Calculated properties

* Hf3Cr2C2N3 (R3m, rhombohedral): PBEsol formation energy -1.0 eV/atom
* Sc2CuGaO5 (P3m1, trigonal): HSE06 (remark: doubtful: it includes the strain energy of another functional's geometry) formation energy -2.4 eV/atom
* ScGaGe (Cmcm, orthorhombic): PET-MAD-S 1.6 (machine-learned potential) formation energy -0.6 eV/atom
* Ag2Au6InSb (C2, monoclinic): HSE06 formation energy -0.1 eV/atom
* Ca4RhAg3 (R-3m, rhombohedral): LDA (remark: doubtful: it includes the strain energy of another functional's geometry) formation energy -0.3 eV/atom
* Ir7Ge2Si2 (P3m1, trigonal): vdW-DF-cx (remark: doubtful: it includes the strain energy of another functional's geometry) formation energy -0.1 eV/atom
* PbPd6Bi (P4/mmm): PET-MAD-S 1.6 (machine-learned potential) formation energy -0.3 eV/atom
* TiRhPtCu (Pmmm, orthorhombic): LDA formation energy -0.7 eV/atom